First-principles data

Formula; Space group; Method; Result
tetragonal YSc₂Zn₂; P4/mbm; r2SCAN; "electric field gradient Vzz at Y 9.73 ×10²¹ V/m²; Y quadrupolar asymmetry parameter ηQ 0.00; electric field gradient Vzz at Sc -2.12 ×10²¹ V/m²; Sc quadrupolar asymmetry parameter ηQ 0.32; magnitude of the Sc quadrupole coupling constant 11.3 MHz; maximum scandium nuclear quadrupole resonance (NQR) frequency 2.39 MHz"
monoclinic Ni₃O₂(BO₃); P2/m; r2SCAN+U; "electric field gradient Vzz at B 2.76 ×10²¹ V/m²; B quadrupolar asymmetry parameter ηQ 0.03; magnitude of the B quadrupole coupling constant 2.71 MHz; maximum boron nuclear quadrupole resonance (NQR) frequency 1.36 MHz"
KPdHfF7; Pnna; r2SCAN; "electric field gradient Vzz at K 1.74 ×10²¹ V/m²; K quadrupolar asymmetry parameter ηQ 0.08; magnitude of the K quadrupole coupling constant 2.54 MHz; maximum potassium nuclear quadrupole resonance (NQR) frequency 1.27 MHz; electric field gradient Vzz at Hf 9.71 ×10²¹ V/m²; Hf quadrupolar asymmetry parameter ηQ 0.96"
rhombohedral V₂ZnC; R3m; r2SCAN; "electric field gradient Vzz at Zn -6.61 ×10²¹ V/m²; Zn quadrupolar asymmetry parameter ηQ 0.00; magnitude of the Zn quadrupole coupling constant 19.5 MHz; maximum zinc nuclear quadrupole resonance (NQR) frequency 5.85 MHz; electric field gradient Vzz at C 0.32 ×10²¹ V/m²; C quadrupolar asymmetry parameter ηQ 0.00"